Simulation summary

* CsRb3K2I6 in C2/m: r2SCAN+rVV10 energy separation ΔE to the next valence band 0.00 eV
* AlGe2LaO7 in P2_1/c: r2SCAN energy separation ΔE to the next valence band 0.00 eV
* AlInLa2O6 in P2_1/c: r2SCAN energy separation ΔE to the next valence band 0.00 eV
* AgCaFSe in P4/nmm: r2SCAN energy separation ΔE to the next valence band 0.00 eV
* Ca2O5W in Pnma: r2SCAN energy separation ΔE to the next valence band 0.00 eV
* AgF6Fr in R-3m: r2SCAN energy separation ΔE to the next valence band 0.00 eV
* La2O6W in Pbca: r2SCAN energy separation ΔE to the next valence band 0.00 eV
* Ho5N6Y in C2/m: r2SCAN energy separation ΔE to the next valence band 0.00 eV
* AcAlTeO6 in P-31c: r2SCAN energy separation ΔE to the next valence band 0.00 eV
* Na6O5Po in I4mm: r2SCAN energy separation ΔE to the next valence band 1.40 eV
* Ag2CeCl9K3 in P-3m1: r2SCAN+rVV10 energy separation ΔE to the next valence band 0.00 eV
* As2K2PtSe6 in P-3: r2SCAN+rVV10 energy separation ΔE to the next valence band 0.46 eV
* C14H12BClN2O2 in C2/m: r2SCAN+rVV10 energy separation ΔE to the next valence band 0.00 eV
* Br2Hg3Se2 in C2/m: r2SCAN+rVV10 energy separation ΔE to the next valence band 0.13 eV
* Br3GaIn2 in Immm: r2SCAN+rVV10 energy separation ΔE to the next valence band 0.90 eV
* C11H9FN2O5 in P-1: r2SCAN+rVV10 energy separation ΔE to the next valence band 0.04 eV
* beta-I3InO9: r2SCAN+rVV10 energy separation ΔE to the next valence band 0.00 eV
* K8P4Ti in Fd-3m: r2SCAN+rVV10 energy separation ΔE to the next valence band 0.00 eV
* Fr3IO6Rb2 in C2/m: r2SCAN energy separation ΔE to the next valence band 0.01 eV
* IO6SrTl in P-31c: r2SCAN energy separation ΔE to the next valence band 0.00 eV
* Sr6ZrO8 in Fm-3m: r2SCAN energy separation ΔE to the next valence band 0.00 eV
* SrAlB3O7 in Cmme: r2SCAN energy separation ΔE to the next valence band 0.08 eV
* GeSCl2 in Pnna: r2SCAN+rVV10 energy separation ΔE to the next valence band 0.00 eV
* pyrite-type S2Zn: r2SCAN energy separation ΔE to the next valence band 0.00 eV